First-principles data

crystal, space group, system, method, defect formation energy [eV]
sodium strontium indium bromide (NaSr₂InBr₆), "R3, #146", "neutral missing strontium atom (site 2 of 2), 30-atom cell, from the pure elements", PET-OMat-S+D3(BJ) (machine-learned potential), 5.50